DFT results

We ran r2SCAN on the (110) facet of Al1 Fe1 Ru1 Ti1 in F-43m, cubic (6.3 Å film) (remark: doubtful) and found that its work function Φ is 4.7 eV.
When the (100) surface of Cu2SiS3 in Imm2 (10.9 Å film) is calculated with PET-OMat-S+D3(BJ) (machine-learned potential), the surface energy σ is 0.5 J m-2.
We ran HSE06 on Sr2CaAg3 in P-3m1 and found that its calculated VBM–CBM gap is 0.0 eV.
We ran MS0 on the (0001) facet of Cs$_{3}$Bi$_{2}$Cl$_{9}$ (cesium nonachlorodibismuthate) in P321, trigonal (9.4 Å film) (remark: doubtful: it includes the strain energy of another functional's geometry) and found that its surface energy σ is 0.1 J m-2.
We ran SevenNet-0 (machine-learned potential) on Al5 Co1 Rh4 in P4/mmm, tetragonal and found that its minimum optical phonon frequency ω$_{min}$ at the Γ point (imaginary modes negative) is 58.60 cm-1.
We ran r2SCAN on the (100) surface of Zr5FePt2 in Pbam (10.7 Å film) and found that its average nearest-neighbour interatomic distance is 2.524 Å, its separation of the film's two opposite outermost atomic planes is 9.567 Å and its shortest interatomic distance is 2.235 Å.
We ran PBEsol on a (100) slab of Hf5 In2 (about 13 Å thick ({211} on the underlying cubic axes)) and found that its average DOS within approximately ±0.2 eV of the Fermi level is 1.137 states/eV per atom.
We ran HISS on the (010) facet of Fe2 Ga1 Mn1 in Immm, orthorhombic (4.0 Å film) and found that its calculated VBM–CBM gap is 0.0 eV.